Calculated properties

Within r²SCAN ΔSCF on r²SCAN+rVV10 geometries, a surface O atom (bonded to 3 Ir, and to Al of the adsorbate; 0.1 Å above the adsorbate-free surface's top heavy atom) beside intact adsorbed AlCl3 on Ir(111), with a quarter layer of O in fcc hollows (2×2) (coverage 0.98 per nm²) (remark: its lab check passed, but had no case like this) is found to have an EB(O 1s) (EF = 0, calibrated to one experimental line) of 530.55 eV. An O atom (bonded to 1 In and 3 Zn; 3.12 Å from the defect) at interstitial H (charge -1; as H on metal; nearest metals Zn at 1.6 Å, In at 2.1 Å, Ga at 2.3 Å, Ga at 2.9 Å and Ga at 3.0 Å) in InGaZnO4 (amorphous, quench rate = 270 K/ps) was studied in HSE06 on r²SCAN geometries (remark: such values missed their lab check; a learned potential made the glass; usually not the lowest form at this charge), where its C_Q(¹⁷O) equals 2.55 MHz. The reaction HfCl4 → HfCl3* + Cl* at a full inhibitor layer of 3-hexyne (bound by hexyne → C6H9* + ½ H2; 3.3 per nm²), less one molecule per cell, on bare Mo(110) (1.54 nm² cell) was studied in optB88-vdW//r²SCAN+rVV10 (remark: not checked against measurements), where its ΔE, separated reactants → adsorbed products equals -1.73 eV. Within optB88-vdW//r²SCAN+rVV10, the reaction [C2H3O2]* + TiCl4 → Cl* + [C2H3O2]TiCl3* at a full inhibitor layer of acetic acid (bound by AcOH → C2H3O2* + ½ H2; 7.6 per nm²) on bare Ru(0001) (1.57 nm² cell) (remark: not checked against measurements) is found to have an energy of the transition state with respect to the separated reactants of 1.22 eV. C at the Hf position in monoclinic HfZrO4 (HZO) [P21, no. 4] (atomically ordered alloy) was studied in r²SCAN with HSE06 band edges (remark: the carriers may be the host's own; a charge may not be stable; a further charge may be stable), where its most positive stable charge state equals 4 e. V_O defect in amorphous In-Zn oxide, In/Zn = 1/2 (mean across samples) was studied in HISS + transition-state theory with r²SCAN prefactors (remark: a learned potential made the glass; not checked against measurements), where its log10 D_eff [cm²/s] (T = 100 °C, EF = CBM, trapping at q = 0) equals -19.5, its log10 D_eff [cm²/s] (T = 200 °C, EF = CBM, trapping at q = 0) equals -15.6, its log10 D_eff [cm²/s] (T = 300 °C, EF = CBM, trapping at q = 0) equals -13.0 and its log10 D_eff [cm²/s] (T = 400 °C, EF = CBM, trapping at q = 0) equals -11.2. the ionization equilibrium [Si(C4H4O6)(OH)3]⁻ ⇌ H⁺ + [Si(C4H3O6)(OH)3]²⁻ in water (ligand, in any protonation state: L-tartrate) was studied in PBE0-D3(BJ)/SMD//B3LYP-D4 with no outer waters and a literature proton hydration energy (remark: the same calculation in ωB97M-V/SMD missed its lab check; the method's mean absolute error on like measurements is 4.1 log units), where its −log₁₀ Ka (T = 25 °C) equals 5.4. Within r²SCAN-D4/SMD//B3LYP-D4, the reaction of the Ta2O5 model cluster TaO(OH)2-OTaO(OH)2 with two molecules of HF in water that breaks the Ta–O bond (via initial addition of the incoming ligand to the metal, 1 M etchant as a preformed complex, 3 added explicit waters) (remark: this method missed its lab check; the change with temperature is unreliable; the metal has fewer neighbors than in many solids, so may react far more easily than its film; the metal may hold too few waters; ωB97M-V's barriers on metals are below measured ones; forms with a further bridge, which can be much lower, were left out) is found to have a log10(k_Eyring/s⁻¹) per bond at 80 °C with 1 mol/L pre-associated etchant of 2.6.